DFT results

compound; case; functional; remark; result
O vacancy with added H near the amorphous SiO2/amorphous InGaZnO4 interface; 2.2 Å into the amorphous InGaZnO4 from interface 1; HISS; "one site in one model; a metastable level in HSE06; the passivant doesn't stay bonded at the defect; includes a wider rearrangement of the stack; its depth differs with its charge; the same calculation in HSE06 missed its lab check"; transition level above valence band of amorphous InGaZnO4 (+2/+1) 2.09 eV
interstitial H near the interface of amorphous Al2O3 on amorphous InGaZnO4; 4.7 Å into the amorphous InGaZnO4 from interface 1, bonded to 1 O at charge +1, bonded to 1 In + 1 Zn at charge -1; TASK; "one site in one model; one charge is only metastable; the glass itself may hold the carrier; includes a wider rearrangement of the stack; not converged with the cell's size; its depth differs with its charge; the same calculation in HSE06 missed its lab check"; transition level above valence band of amorphous InGaZnO4 (+1/-1) 2.57 eV
interstitial O near the interface of amorphous HfO2 on amorphous InGaZnO4; 1.8 Å into the amorphous HfO2 from interface 1, bonded to 3 Hf at charge +2, bonded to 1 Ga + 2 Hf + 1 In at charge -2; HISS; "one site in one model; a metastable level in HSE06; the defect moves or rebonds away from this site; not converged with the cell's size; the same calculation in HSE06 missed its lab check"; transition level above valence band of amorphous InGaZnO4 (+2/+1) 2.50 eV